First-principles data

We ran TASK on a (1 0 0)-oriented Au3Cu surface [Pmmn, no. 59] (film 11.6 angstroms in thickness) (remark: doubtful) and found that its mean density of states in a window of roughly ±0.2 eV centred on E_F is 0.270 states/eV per atom.